{"compound": "AuGaS2", "space_group": "I-42d", "system": "on the lattice of AgGaS2", "method": "B1WC", "calculated VBM–CBM gap [eV]": 0.88}
{"compound": "cubic potassium hafnium ruthenium oxide K₂HfRuO₆", "space_group": "Fm3̄m", "method": "SevenNet-0 (machine-learned potential)", "E_f [eV/atom]": -1.98}
{"compound": "tetragonal LaLuCu₂O₂Te₂", "space_group": "P4mm", "method": "WC", "calculated VBM–CBM gap [eV]": 1.08}
{"compound": "Zr3Cu", "space_group": "P4/mmm", "method": "HISS", "V/N [A^3/atom]": 20.5}
{"compound": "monoclinic Sn₂Si₂CGe₃", "space_group": "Cm", "method": "SCAN+rVV10", "V/N [A^3/atom]": 21.2}
{"compound": "tetragonal intermetallic BaMg", "space_group": "P4/mmm", "method": "r2SCAN", "(ρλ)_ab [10⁻¹⁶ Ω m²]": 18.12, "ρλ along the c-axis [10⁻¹⁶ Ω m²]": 18.29}
{"compound": "monoclinic NbNS", "space_group": "P2₁/c", "method": "r2SCAN", "mean density of states in a window of roughly ±0.4 eV centred on E_F [states/eV per atom]": 0.351}
{"compound": "orthorhombic ZrGeO₄", "space_group": "Cmmm", "system": "(001) in-plane biaxial strain of +3%", "method": "r2SCAN", "longest Zr–X distance (X = first-shell neighbor) [angstrom]": 2.195, "lattice strain Δd/d_0 of the (001) planes [%]": -1.751}
{"compound": "tetragonal Zn₅S₄Te", "space_group": "I4̄", "method": "LDA", "electron effective mass m* [m0]": 0.14}
{"compound": "trigonal scandium aluminum fluoride Sc₂AlF₉", "space_group": "P3̄m1", "method": "r2SCAN+D3(BJ)-ATM", "remark": "doubtful", "electron effective mass m* [m0]": 3.49}
{"compound": "cubic cesium lithium antimonide Cs₂LiSb", "space_group": "F4̄3m", "method": "optB88-vdW", "E_f [eV/atom]": -0.41}
{"compound": "monoclinic CdZn₅S₄Te₂", "space_group": "Cm", "method": "PBEsol", "bulk modulus K [GPa]": 63}
{"compound": "CdCN2", "space_group": "R-3m", "system": "+1.5% uniaxial strain along [11-20]", "method": "PBEsol", "calculated VBM–CBM gap [eV]": 2.27}
{"compound": "TaPt2", "space_group": "Immm", "system": "+2.4% shear strain between [100] and [010]", "method": "PBEsol", "remark": "without LO-TO splitting", "ω_max(Γ) [1/cm]": 173}
{"compound": "orthorhombic silver oxide Ag₂O₃", "space_group": "Fdd2", "system": "uniaxial strain ε = +1.5% along [001]", "method": "PBEsol", "lowest zone-centre optic mode frequency (negative when imaginary) [1/cm]": 105.2}
{"compound": "rhombohedral sodium zirconium bismuth telluride NaZr₂BiTe₂", "space_group": "R3̄m", "method": "MACE-MPA-0 (machine-learned potential)", "V/N [A^3/atom]": 28.2}
{"compound": "trigonal potassium rhodium telluride KRhTe₂", "space_group": "P3̄m1", "method": "r2SCAN", "remark": "without LO-TO splitting", "ω_max(Γ) [1/cm]": 196}
{"compound": "Mg2La2Pd", "space_group": "I4/mmm", "method": "r2SCAN+SOC", "remark": "doubtful", "mean density of states in a window of roughly ±0.2 eV centred on E_F [states/eV per atom]": 0.743}
{"compound": "GaAl3P2Sb2", "space_group": "P-4m2", "system": "-1% uniaxial strain along [001]", "method": "rev-vdW-DF2", "elastic strain energy [meV per atom]": 0.481, "uniaxial stress σ (positive in tension) [GPa]": -0.608}
{"compound": "InN", "space_group": "F-43m", "system": "+2% uniaxial strain along [110]", "method": "GFN1-xTB (tight binding)", "elastic strain energy [meV per atom]": 1.848, "uniaxial stress σ (positive in tension) [GPa]": 1.730}
{"compound": "orthorhombic intermetallic Mo₂RhCu", "space_group": "Pmmm", "method": "r2SCAN", "room-temperature resistivity [μΩ cm]": 15.5}
{"compound": "RhNiMg2", "space_group": "P4/mmm", "method": "HSE06", "E_f [eV/atom]": -0.44}
{"compound": "YInO3", "space_group": "Pnma", "system": "-1.6% biaxial strain in the (010) plane", "method": "r2SCAN", "unit cell dimension a [angstrom]": 5.715, "lattice parameter b [angstrom]": 8.309, "unit-cell parameter c [angstrom]": 5.396, "theoretical density [g/cm^3]": 6.525, "average nearest-neighbor distance ⟨d_NN⟩ [angstrom]": 2.152, "smallest first-neighbour distance of indium [angstrom]": 2.112}
{"compound": "tetragonal lithium mercury lead telluride Li₂HgPbTe₄", "space_group": "I4̄2m", "method": "PET-MAD-S 1.6 (machine-learned potential)", "G_Hill [GPa]": 8.43, "isotropic Young's modulus in the Voigt–Reuss–Hill (VRH) scheme [GPa]": 22.83, "elastic tensor component C11 [GPa]": 33.29, "elastic tensor component C12 [GPa]": 26.33, "elastic tensor component C13 [GPa]": 21.74, "elastic tensor component C33 [GPa]": 30.37}
{"compound": "KAuCl2", "space_group": "R-3m", "method": "HSE06", "V/N [A^3/atom]": 39.3}
{"compound": "In4TeN3", "space_group": "Pm-3m", "method": "HSE06", "calculated VBM–CBM gap [eV]": 0.00}
{"compound": "Ca2SiTe4", "space_group": "I-42m", "method": "LDA", "lowest zone-centre optic mode frequency (negative when imaginary) [1/cm]": 29.76}
{"compound": "monoclinic PbZn₃Hg₂S₅Se", "space_group": "Cm", "method": "LDA", "remark": "doubtful", "hole effective mass (harmonic mean over directions) [m0]": 0.575}
{"compound": "orthorhombic hafnium platinum germanide HfPtGe", "space_group": "Pnma", "method": "HSE06", "calculated VBM–CBM gap [eV]": 0.00}
{"compound": "tetragonal MgYNO", "space_group": "P4/mmm", "method": "LDA", "remark": "doubtful", "hole effective mass (harmonic mean over directions) [m0]": 0.292}
{"compound": "trigonal GeSi₅C₅Sn", "space_group": "P3m1", "system": "(0001)-plane biaxial strain: +1.6%, cell clamped out of plane", "method": "PBEsol", "lowest zone-centre optic mode frequency (negative when imaginary) [1/cm]": 69.73}
{"compound": "cubic intermetallic Hf₃Ga", "space_group": "Pm3̄n", "method": "MS-B86bl", "E_f [eV/atom]": -0.24}